Formula & Space group & System & Functional & Electron effective mass [m_e] \\
\hline
strontium zinc oxide Sr3ZnO4 & Pm-3m & - & hybrid DFT (HSE06) & 0.20 \\
ordered Ga0.875Al0.125S & P3m1 & - & HSE06+D3 & 0.70 \\
calcium lanthanum tin oxide CaLa2SnO6 & R-3 & - & SG4 & 0.56 \\
Cd3BeS2Te2 & Pm & +0.75% biaxial strain in the (001) plane & DFT (PBEsol) & 0.12 \\
B5AlN4P2 & R3 & - & DFT (r2SCAN) & 0.67 \\
anticotunnite Li2O & - & (100)-plane biaxial strain: -1.5% & GLLB-SC & 0.84 \\
Ag3AuO6 & P1 & - & DFT (PBEsol) & 0.90 \\
CsCdInP2 & C2/m & - & WC & 0.15 \\